DFT results

Q: What does DFT (LDA) give for TiN (P6₃/mmc, #194) (initially P63/mmc) (remark: doubtful: it includes the strain energy of another functional's geometry)?
A: The energy relative to the rocksalt structure is 161.2 meV/atom.

Q: What does DFT-PBEsol give for Sc₄InSnC₂ (P6̄m2, #187)?
A: The elastic constant C33 is 184.5 GPa, the elastic constant C44 is 52.69 GPa, the Poisson's ratio (Hill average) is 0.236, the longitudinal speed of sound in a polycrystal is 5.901 km/s, the transverse speed of sound in a polycrystal is 3.470 km/s and the elastic Debye temperature is 437.7 K.